Crystal, System, Theory, Remark, Decadic logarithm of the molecular desorption rate constant in s⁻¹ at 250 °C, Decadic logarithm of the molecular desorption rate constant in s⁻¹ at 400 °C
amorphous SiO2 with 4.1 OH per 100 Å² of surface, "MoOCl4 adsorbed on a full inhibitor layer of trimethoxy(propyl)silane (bound by Si(nPr)(OMe)3 + H* → SiC5H13O2* + CH4O; 2.8 per nm²), cell footprint 1.45 nm²", transition-state theory on HSE06-D3(BJ)//r2SCAN+rVV10, not checked against measurements; one patch of a glass that a learned potential made; the slab has a lower form; with estimated vibrations, 12.0, 13.1